DFT results

SnTiHfS6 (No. 156), neutral Hf vacancy, 36-atom cell | OFR2 (remark: doubtful: the moment doesn't fit the electron count, so bands are partly filled on this k-mesh) | net spin moment of the cell: 0.698 μB | largest spin moment on one atom: 0.180 μB
K3CuC4N4 (R3c), neutral N vacancy (site 1 of 2), 24-atom cell | MS0 | net spin moment of the cell: 3 μB | largest spin moment on one atom: 1.144 μB
indium mononitride, Re incorporated on the In sublattice, 1 in 24 | GGA-PBEsol (remark: doubtful: the moment doesn't fit the electron count, so bands are partly filled on this k-mesh) | net spin moment of the cell: 1.507 μB | largest spin moment on one atom: 0.640 μB
BaSr3Zr4O12 (Pm), neutral Sr vacancy (site 1 of 3), 40-atom cell | DFT-LDA (remark: doubtful: the moment doesn't fit the electron count, so bands are partly filled on this k-mesh) | net spin moment of the cell: 1.627 μB | largest spin moment on one atom: 0.163 μB
Ga3BN3P (No. 156), neutral Ga vacancy (site 3 of 3), 32-atom cell | GGA-PBEsol (remark: doubtful: the moment doesn't fit the electron count, so bands are partly filled on this k-mesh) | net spin moment of the cell: 2 μB | largest spin moment on one atom: 0.422 μB
ZnN6 (No. 5), C incorporated on the N sublattice (site 6 of 8), 2.08% C | r²SCAN | net spin moment of the cell: 1 μB | largest spin moment on one atom: 0.349 μB
BaSiP2O8 (No. 12), Sn incorporated on the P sublattice, 1 in 8 | r²SCAN | net spin moment of the cell: 1 μB | largest spin moment on one atom: 0.581 μB
Sc4HfTiO10 (Cm), neutral Ti-on-Sc antisite (site 2 of 4), 48-atom cell | BEEF-vdW | net spin moment of the cell: 0.998 μB | largest spin moment on one atom: 0.502 μB
ZrGe2O6 (No. 15), Sc incorporated on the Zr sublattice, 1 in 4 | r²SCAN | net spin moment of the cell: 1 μB
ordered In0.875Ga0.125As0.125Sb0.875 (No. 8), neutral As-on-In antisite (site 7 of 7), 48-atom cell | DFT-LDA (remark: doubtful) | net spin moment of the cell: 0.444 μB | largest spin moment on one atom: 0.101 μB
Ga5InAs4Sb2 (No. 156), neutral As-on-Ga antisite (site 2 of 5), 36-atom cell | MS0 (remark: doubtful) | net spin moment of the cell: 0.295 μB | largest spin moment on one atom: 0.054 μB
Al4SnO7 (No. 31), P incorporated on the O sublattice (site 4 of 4), 1 in 28 | GGA-PBEsol | net spin moment of the cell: 1 μB | largest spin moment on one atom: 0.372 μB
NaKTeBr6 (No. 149), neutral native Na interstitial, 27-atom cell | r²SCAN | net spin moment of the cell: 1 μB | largest spin moment on one atom: 0.148 μB
M'-type yttrium orthotantalate, Na incorporated on the Ta sublattice, 25% Na | DFT-LDA | net spin moment of the cell: 3.997 μB | largest spin moment on one atom: 0.441 μB
vanadium(IV) selenide, neutral vanadium-on-Se antisite in a sheet, 36-atom cell | optPBE-vdW (remark: doubtful: the moment doesn't fit the electron count, so bands are partly filled on this k-mesh) | net spin moment of the cell: 5.209 μB | largest spin moment on one atom: 0.692 μB
CrFCl2 (No. 71), S incorporated on the Cl sublattice, 1 in 16 | r²SCAN | net spin moment of the cell: 1 μB | largest spin moment on one atom: 2.525 μB
Cu2MgSiSe4 (No. 31), W incorporated on the Si sublattice, 25% W | r²SCAN | net spin moment of the cell: 2 μB | largest spin moment on one atom: 1.243 μB
ordered Ga0.625Al0.375P0.375As0.625 (No. 156), neutral native Ga interstitial, 48-atom cell | MS0 (remark: doubtful) | net spin moment of the cell: 0.374 μB | largest spin moment on one atom: 0.024 μB
ReCs3O4 (No. 44), Ru incorporated on the Re sublattice, 1 in 4 | r²SCAN | net spin moment of the cell: 1 μB | largest spin moment on one atom: 0.532 μB
Ba2V2O7 (C2/m), Y substituting for Ba, 16.7% Y | r²SCAN | net spin moment of the cell: 1 μB | largest spin moment on one atom: 0.188 μB
copper monoxide (No. 131), Ti incorporated on the Cu sublattice, 1 in 16 | r²SCAN (remark: doubtful: the cells may be in different spin or electronic states, so their differences needn't come from the stated change) | net spin moment of the cell: 1.625 μB
BaSr2O (Fd-3m), neutral O interstitial, 32-atom cell | r²SCAN (remark: doubtful: the moment doesn't fit the electron count, so bands are partly filled on this k-mesh) | net spin moment of the cell: 4.709 μB | largest spin moment on one atom: 0.646 μB
cobalt metaborate (No. 15), Sb incorporated on the Co sublattice, 25% Sb | optB88-vdW (remark: not the ground state) | net spin moment of the cell: 8 μB | largest spin moment on one atom: 2.431 μB
AgCu2PS4 (Pmn21), Mo substituting for P, 1 in 4 | GGA-PBEsol | net spin moment of the cell: 1 μB | largest spin moment on one atom: 0.546 μB
scheelite-type strontium molybdate(VI) (No. 88), Rb incorporated on the Sr sublattice, 1 in 4 | AM05 | net spin moment of the cell: 0.999 μB | largest spin moment on one atom: 0.130 μB
Al4GaScN6 (No. 156), neutral Al vacancy (site 4 of 4), 36-atom cell | r²SCAN | net spin moment of the cell: 2.999 μB | largest spin moment on one atom: 0.509 μB
tungsten(IV) chloride (No. 12), neutral Cl vacancy (site 2 of 3), 40-atom cell | GGA-PBEsol (remark: doubtful) | net spin moment of the cell: 0.000 μB | largest spin moment on one atom: 0.000 μB
ordered Sc0.8Al0.2N (No. 87), neutral N vacancy (next to 1 Al and 5 Sc), 30-atom cell | r²SCAN (remark: doubtful) | net spin moment of the cell: 0.239 μB | largest spin moment on one atom: 0.016 μB
TiPbLa2O6 (No. 146), N incorporated on the O sublattice (site 1 of 2), 1 in 24 | r²SCAN | net spin moment of the cell: 0.999 μB | largest spin moment on one atom: 0.245 μB
Al2Bi2SrO7 (No. 155), neutral Bi vacancy, 48-atom cell | DFT-LDA | net spin moment of the cell: 2.999 μB | largest spin moment on one atom: 0.606 μB
ordered Cd0.75Hg0.25S0.5Te0.5 (No. 160), Bi incorporated on the Te sublattice (next to 1 Cd and 3 Hg), 1 in 8 | GGA-PBEsol (remark: doubtful: the moment doesn't fit the electron count, so bands are partly filled on this k-mesh) | net spin moment of the cell: 0.630 μB | largest spin moment on one atom: 0.129 μB
Fe2K6O5 (No. 8), Cl incorporated on the O sublattice (site 2 of 3), 1 in 10 | r²SCAN+rVV10 | net spin moment of the cell: 1 μB | largest spin moment on one atom: 3.309 μB